When LaAl3SiC4 in I4/m is calculated with r2SCAN meta-GGA, the formation energy is -0.33 eV atom⁻¹.

We ran r2SCAN meta-GGA on Sc4C3 in I-43d and found that its electronic part of the relative permittivity at the r²SCAN level is 16.50.

We ran r2SCAN meta-GGA on the (11-1) Ba2NiPd2PtTl2In2 surface in Pm (spin polarisation off) and found that its surface formation energy is 0.74 J m-2.

We ran the study of a defect in HSE06 (with r2SCAN's lattice and size correction) on Mg_In in ZnIn2TiN4 in Pmn2_1 and found that its depth of the defect donor level from the conduction band edge (HSE06 hybrid functional) is 2.27 eV, its defect acceptor charge transition level (CTL) relative to EV from the HSE06 hybrid functional is 0.44 eV and its HSE06 ionization energy of the deepest defect level, measured from the nearer band edge is 0.44 eV.

When Zr2Cu2As3 in P6_3/mmc is calculated with r2SCAN meta-GGA, the atomic volume is 18.2 Å^3/atom.

When the (100) MgTi2O2(AsO4)2 surface in P2_1/c (against: Si) is calculated with HSE06, as a correction to r2SCAN+rVV10, the IP (HSE06) is 9.52 eV and the electron affinity (EA) from the HSE06 hybrid functional is 4.40 eV.

We ran r2SCAN+rVV10 on MgSc3Rh4Te4 in P-43m and found that its calculated density is 7.36 g/cm^3, its energy relative to the most stable decomposition products is 28 meV per atom, its cohesive energy per atom is 5.03 eV atom⁻¹ and its total DOS at the Fermi energy is 0.25 per eV per atom.

We ran r2SCAN meta-GGA on NaCl-type scandium monoxide and found that its formation energy is -3.12 eV atom⁻¹.

When Tl2Sr2TiNb2O10 in Ccc2 is calculated with r2SCAN meta-GGA, the computed Eg^dir is 2.67 eV.

When Ta6Au5C4 in P3m1 is calculated with r2SCAN meta-GGA, the K0 is 219 GPa.

When Ta3Cr3N in Fd-3m is calculated with r2SCAN meta-GGA, the magnetization M is 0.11 μB/atom.

When InAl4N5 in P21 is calculated with r2SCAN meta-GGA, the shear elastic modulus is 114 GPa and the Young's modulus (Y) is 287 GPa.

When LaCu2O4 in C2/c is calculated with r2SCAN+U, the calculated density is 6.49 g/cm^3 and the energy relative to the most stable decomposition products is -21 meV per atom.

We ran a fit to the RPA's screening (on r2SCAN's bands) on smithsonite (zinc carbonate) in R-3c and found that its inverse screening length μ is 1.51 Å⁻¹.

We ran DFT (PBEsol) on SnTaS2 in R-3m and found that its formation energy is -0.88 eV atom⁻¹.

When Zn3OsW4O16 in P2/c is calculated with r2SCAN+U, the atomic volume is 11.0 Å^3/atom.

We ran HSE06+D3 on Ge7Se12F4 in I-4 and found that its magnetization M is 0.00 μB/atom.

We ran r2SCAN+rVV10 on the (0001) WHg7As7P6 surface in R3 and found that its surface formation energy is 0.24 J m-2.

When Sc2AsTe in R-3m is calculated with r2SCAN meta-GGA, the atomic volume is 22.9 Å^3/atom.

When the (01-12) surface of Tm2Rh3Ge in R-3m is calculated with r2SCAN meta-GGA, the surface formation energy is 1.67 J m-2.

When the (010) Ho2Ni2Pb surface in Cmmm (spin polarisation off) is calculated with r2SCAN meta-GGA, the surface formation energy is 1.11 J m-2.

We ran r2SCAN meta-GGA on LiZr2TaC2O2 in R-3m and found that its calculated density is 7.73 g/cm^3, its energy relative to the most stable decomposition products is 26 meV per atom, its cohesive energy per atom is 7.15 eV atom⁻¹ and its total DOS at the Fermi energy is 0.14 per eV per atom.

When Sc2TiN3 in P-3m1 is calculated with r2SCAN meta-GGA, the K0 is 240 GPa.

We ran r2SCAN meta-GGA on Ce2Co3Ga in P6_3/mmc and found that its shear elastic modulus is 20 GPa and its Young's modulus (Y) is 56 GPa.